DFT results

A boron–carbon defect pair (B_Si–C_Si) in 3C-SiC (3C polytype, charge 0, spin 1/2, about Cs symmetry, nucleus: C with 4 Si at 1.88 to 1.89 Å, 2.94 Å from the atom with the most spin, mean of 2 alike) was studied in PBEsol on HSE06 geometries, where its carbon-13 contact hyperfine coupling equals 11.5 MHz, its axial component b of the carbon-13 hyperfine tensor (A∥ = a + 2b) equals 4.44 MHz and its atomic spin population (Voronoi partitioning) equals 0.041 electrons.
A substitutional palladium dopant in diamond (C) (charge -2, spin 1, about C3v symmetry, nucleus: C with 4 C at 1.52 to 1.55 Å, 4.0 Å from the atom with the most spin, mean of 3 alike) was studied in r²SCAN on HSE06 geometries (remark: in a test radical the isotropic part was over 25% off the all-electron value), where its carbon-13 contact hyperfine coupling equals 12.1 MHz and its axial component b of the carbon-13 hyperfine tensor (A∥ = a + 2b) equals 1.03 MHz.
Within r²SCAN on HSE06 geometries, C on O's site next to Sr on Hf's site in monoclinic HfO2 (P21/c) (charge -1, spin 1/2, on the O site with 3 Hf at a mean 2.08 Å, about C1 symmetry, nucleus: C with 1 O at 1.47 Å and 2 Hf at 2.15 to 2.25 Å, part of the defect and with the most spin) (remark: in a test radical the isotropic part was over 25% off the all-electron value) is found to have a carbon-13 contact hyperfine coupling of 145 MHz and an axial component b of the carbon-13 hyperfine tensor (A∥ = a + 2b) of 66.2 MHz.
Within DD-PBE0 on HSE06 geometries, a carbon–sulfur defect pair (C_O–S_O) in monoclinic Ga2O3 (charge +1, spin 1/2, on the O site with 3 Ga at a mean 1.91 Å and the O site with 3 Ga at a mean 1.91 Å, about C1 symmetry, nucleus: C with 1 S at 1.75 Å and 2 Ga at 1.94 to 2.02 Å, part of the defect and with the most spin) (remark: this charge is never the stable one) is found to have a carbon-13 contact hyperfine coupling of 81.8 MHz, an axial component b of the carbon-13 hyperfine tensor (A∥ = a + 2b) of 60.6 MHz and an atomic spin population (Voronoi partitioning) of 0.659 electrons.